| Formula | Symmetry | Case | Functional | Remark | Top optical phonon [cm-1] |
|---|---|---|---|---|---|
| monoclinic Ba2Sn3O8 | No. 12 | -1.5% biaxial strain in the (001) plane | DFT-PBEsol | without LO-TO splitting | 596 |